{"compound": "indium gallium zinc oxide (ZnInGaO4)", "space_group": "R3m", "system": "point defect Au_Ga, ordered model, charge q = 0, n_def = 1×10²⁰ cm⁻³", "method": "PBEsol (partly with r2SCAN force constants) + T-matrix and Boltzmann transport", "remark": "the same calculation in r2SCAN missed its lab check; the real, disordered material conducts heat much less well", "mean phonon-defect scattering rate from the mass change alone (1 THz) [ns⁻¹]": 0.42, "mean phonon-defect scattering rate from the mass change alone (1.5 THz) [ns⁻¹]": 3.0}